DFT results

Q: What does PBEsol+D3(BJ) give for orthorhombic Be2C3 [No. 58] (remark: doubtful)?
A: The hole eff. mass (directional harmonic avg.) is 0.915 m_0.